According to RPBE on rescaled r²SCAN geometries, C interstitial migration in Hf [P6$_{3}$/mmc] (remark: the same calculation in r2SCAN missed its lab check on diffusivities) has a migration barrier for 3D diffusion without ZPE correction of 2.73 eV and a 3D diffusion barrier with r2SCAN zero-point correction of 2.70 eV.
According to RPBE on rescaled r²SCAN geometries, N interstitial migration in CoSi [P2$_{1}$3] (remark: not checked against measurements) has a migration barrier for 3D diffusion without ZPE correction of 0.91 eV and a 3D diffusion barrier with r2SCAN zero-point correction of 0.85 eV.
At the PBEsol on rescaled r²SCAN geometries level, P interstitial migration in TaN [P-6m2] (stable configuration: substitutional P on the N sublattice plus the ejected N atom) (remark: not checked against measurements; the small cell strains the interstitial, raising its energy; the small cell strains the saddle, raising its energy; a lower path may have been missed) shows a migration barrier for 3D diffusion without ZPE correction of 5.55 eV and a 3D diffusion barrier with r2SCAN zero-point correction of 5.53 eV.
According to r²SCAN+rVV10 on rescaled r²SCAN geometries, O interstitial migration in Ti$_{2}$AlN [P6$_{3}$/mmc] (remark: not checked against measurements) has a migration barrier for 3D diffusion without ZPE correction of 5.65 eV and a 3D diffusion barrier with r2SCAN zero-point correction of 5.64 eV.
According to DFT (r2SCAN), B interstitial migration in NbC [Fm-3m] (remark: not checked against measurements) has a migration barrier for 3D diffusion without ZPE correction of 1.23 eV and a 3D migration energy barrier E$_{m}$ with zero-point correction of 1.22 eV.
At the r²SCAN+rVV10 on rescaled r²SCAN geometries level, P interstitial migration in Ti$_{2}$AlC [P6$_{3}$/mmc] (remark: not checked against measurements) shows a migration barrier for 3D diffusion without ZPE correction of 5.75 eV and a 3D diffusion barrier with r2SCAN zero-point correction of 5.75 eV.
According to PBEsol on rescaled r²SCAN geometries, N interstitial migration in Ni$_{3}$Al [Pm-3m] (remark: not checked against measurements; run without spin, though r2SCAN would give the crystal moments) has a migration barrier for 3D diffusion without ZPE correction of 2.50 eV and a 3D diffusion barrier with r2SCAN zero-point correction of 2.46 eV.
According to PBEsol on rescaled r²SCAN geometries, Cl interstitial migration in NbN [P-6m2] (stable configuration: substitutional Cl on the N sublattice plus the ejected N atom) (remark: not checked against measurements; the small cell strains the interstitial, raising its energy; the small cell strains the saddle, raising its energy; a lower path may have been missed; reaching this path from the most stable site may cost more) has a migration barrier for 3D diffusion without ZPE correction of 3.86 eV and a 3D diffusion barrier with r2SCAN zero-point correction of 3.84 eV.
According to RPBE on rescaled r²SCAN geometries, Cl interstitial migration in W [Pm-3n] (remark: not checked against measurements) has a migration barrier for 3D diffusion without ZPE correction of 0.96 eV and a 3D diffusion barrier with r2SCAN zero-point correction of 0.94 eV.
At the RPBE on rescaled r²SCAN geometries level, I interstitial migration in TiSi$_{2}$ [Cmcm] (stable configuration: substitutional I on the Si sublattice plus the ejected Si atom) (remark: not checked against measurements; the lowest interstitial has a host atom off its site, which may take a high barrier to reach; the small cell strains the interstitial, raising its energy; the small cell strains the saddle, raising its energy; a lower path may have been missed; reaching this path from the most stable site may cost more) shows a migration barrier for 3D diffusion without ZPE correction of 2.88 eV and a 3D diffusion barrier with r2SCAN zero-point correction of 2.88 eV.
According to DFT (r2SCAN), Cl interstitial migration in Pd$_{2}$Si [P-62m] (via a kick-out step in which Cl replaces a lattice Pd atom) (remark: not checked against measurements; the whole cell distorts at a saddle, so it may depend much on the cell's size; the small cell strains the saddle, raising its energy; one hop wasn't confirmed by a DFT saddle, so a barrier may be higher; a lower path may have been missed) has a migration barrier for 3D diffusion without ZPE correction of 2.23 eV and a 3D migration energy barrier E$_{m}$ with zero-point correction of 2.23 eV.
According to RPBE on rescaled r²SCAN geometries, He interstitial migration in TiC [Fm-3m] (stable configuration: substitutional He on the C sublattice plus the ejected C atom) (remark: not checked against measurements; reaching this path from the most stable site may cost more) has a migration barrier for 3D diffusion without ZPE correction of 1.47 eV and a 3D diffusion barrier with r2SCAN zero-point correction of 1.51 eV.
At the DFT (r2SCAN) level, Br migration by the interstitial mechanism in Ni2Si [Pnma] (at rest Br takes a site of Si and pushes that atom out) (remark: not checked against measurements; the whole cell distorts with the interstitial, so it may depend much on the cell's size; the small cell strains the interstitial, raising its energy; the small cell strains the saddle, raising its energy; the whole cell distorts at a saddle, so it may depend much on the cell's size; an unconverged hop may be higher; a lower path may have been missed) shows a migration barrier for 3D diffusion without ZPE correction of 0.95 eV and a 3D migration energy barrier E$_{m}$ with zero-point correction of 0.94 eV.
According to r²SCAN on rescaled RPBE geometries, Br interstitial migration in Co [Fm-3m] (FM host, route where Br knocks an Co atom out of its site and takes its place) (remark: not checked against measurements; the small cell strains the interstitial, raising its energy; the small cell strains the saddle, raising its energy; this functional tends to overestimate metals' moments) has a migration barrier for 3D diffusion without ZPE correction of 0.62 eV and a ZPE-corrected 3D migration barrier (ZPE from RPBE) of 0.62 eV.
At the r²SCAN+rVV10 on rescaled r²SCAN geometries level, P interstitial migration in RuO$_{2}$ [P4$_{2}$/mnm] (remark: not checked against measurements; run without spin, though r2SCAN would give the crystal moments; a lower path may have been missed) shows a migration barrier for 3D diffusion without ZPE correction of 1.79 eV and a 3D diffusion barrier with r2SCAN zero-point correction of 1.75 eV.